With HSE06 hybrid DFT, we obtain for the (10-10) surface of Au2Cu3InSn6 in P-3m1 (7.4 Å film) (remark: doubtful) a density of states within about 0.2 eV of the Fermi level of 0.296 states/eV per atom. Calculations on the (100) NbVO4 surface in Cmm2 (9.9 Å thick layer) with HSE06 hybrid DFT yield a density of states within about 0.2 eV of the Fermi level of 0.125 states/eV per atom, a spin polarisation near the Fermi level of 40.32 % and a largest spin moment on one atom of 1.668 μB. With DFT (PBEsol), we obtain for the (100) AuNb2 surface in P4/nmm (5.0 Å thick layer) a density of states within about 0.2 eV of the Fermi level of 0.786 states/eV per atom. Calculations on the (11-20) ZrScP2 surface in R-3m (7.4 Å thick layer) with r2SCAN+SOC (remark: doubtful) yield a density of states within about 0.2 eV of the Fermi level of 0.476 states/eV per atom. With r2SCAN meta-GGA, we obtain for the (100) Zn2Pt2La surface in I4/mmm (8.0 Å thick layer) (remark: doubtful) a density of states within about 0.2 eV of the Fermi level of 0.450 states/eV per atom. With HSE06 hybrid DFT, we obtain for the (10-10) Sn2In2AuSb surface in R-3m (9.2 Å thick layer) a density of states within about 0.2 eV of the Fermi level of 0.330 states/eV per atom. Calculations on AlNbC in P4/nmm with HLE17 yield a density of states within about 0.2 eV of the Fermi level of 0.485 states/eV per atom. Calculations on a sheet of BiNiZr in Cmcm (1 ML) with rVV10 yield a density of states within about 0.2 eV of the Fermi level of 0.645 states/eV per atom. With r2SCAN meta-GGA, we obtain for the (100) Ni3GeSe4 surface in I-42m (8.1 Å thick layer) a density of states within about 0.2 eV of the Fermi level of 0.682 states/eV per atom. With r2SCAN+rVV10, we obtain for the (100) Ga3NiSr surface in I4mm (10.7 Å thick layer) (remark: doubtful) a density of states within about 0.2 eV of the Fermi level of 0.557 states/eV per atom. Calculations on the (101) surface of Sc2HfIn3 in P4/mmm (9.2 Å film) with DFT (PBEsol) yield a density of states within about 0.2 eV of the Fermi level of 1.010 states/eV per atom. With r2SCAN meta-GGA, we obtain for AlCr in P4/nmm a density of states within about 0.2 eV of the Fermi level of 0.423 states/eV per atom and a mean Fermi velocity of 4.087 10⁵ m/s. Calculations on the (001) surface of YIr4Ga6 in I-42m (9.2 Å film) with r2SCAN+SOC yield a density of states within about 0.2 eV of the Fermi level of 0.456 states/eV per atom. Calculations on a (100) film of CaRuSn (about 9 Å thick (on the ordered crystal's own axes), with Cd for the outermost Ca) with HSE06 hybrid DFT (remark: doubtful: a label or description may not fit the structure that was computed) yield a density of states within about 0.2 eV of the Fermi level of 0.544 states/eV per atom. Calculations on AlCo2Zr2 in Immm with DFT (PBEsol) yield a density of states within about 0.2 eV of the Fermi level of 0.948 states/eV per atom, a shear modulus (Hill average) of 48.39 GPa, a Young's modulus (Hill average) of 131.7 GPa, a Poisson's ratio (Hill average) of 0.361, a longitudinal speed of sound in a polycrystal of 5.635 km/s and a transverse speed of sound in a polycrystal of 2.628 km/s. With rVV10, we obtain for MnSeF in P3m1 a density of states within about 0.2 eV of the Fermi level of 0.375 states/eV per atom, a mean Fermi velocity of 2.817 10⁵ m/s, a spin polarisation near the Fermi level of 99.74 %, a shear modulus (Hill average) of 9.90 GPa, a Young's modulus (Hill average) of 27.27 GPa and an elastic constant C11 of 83.84 GPa. Calculations on Ag2Pt3 in I4/mmm with DFT (PBEsol) yield a density of states within about 0.2 eV of the Fermi level of 1.110 states/eV per atom. Calculations on NbTa4 in I4/m with rMS-RPBEl yield a density of states within about 0.2 eV of the Fermi level of 1.367 states/eV per atom. With DFT-LDA, we obtain for the (101) Al3Ni2Rh surface in P4/mmm (13.8 Å thick layer) a density of states within about 0.2 eV of the Fermi level of 0.444 states/eV per atom. Calculations on V2Mo2C3 in C2/m with mBEEF yield a density of states within about 0.2 eV of the Fermi level of 0.499 states/eV per atom. With r2SCAN meta-GGA, we obtain for a (010) film of SnIn5Au3 (approx. thickness: 14 Å, orientation: {110} (parent cubic basis), substitution: Al for outermost In) a density of states within about 0.2 eV of the Fermi level of 0.373 states/eV per atom. Calculations on a (100) film of NiPt2Co (approximately 9 Å in thickness, {110}-oriented in the parent tetragonal frame, palladium in place of the outermost platinum) with r2SCAN meta-GGA yield a density of states within about 0.2 eV of the Fermi level of 0.849 states/eV per atom, a spin polarisation near the Fermi level of -64.24 % and a largest spin moment on one atom of 2.303 μB. Calculations on AuCoBaP in P4/nmm with DFT (PBEsol) yield a density of states within about 0.2 eV of the Fermi level of 0.671 states/eV per atom, a spin polarisation near the Fermi level of 17.28 %, a largest spin moment on one atom of 0.380 μB, a shear modulus (Hill average) of 33.61 GPa, a Young's modulus (Hill average) of 88.11 GPa and an elastic constant C11 of 142.2 GPa. With r2SCAN+SOC, we obtain for the (11-20) surface of TaWC2 in P-6m2 (4.4 Å film) a density of states within about 0.2 eV of the Fermi level of 0.563 states/eV per atom.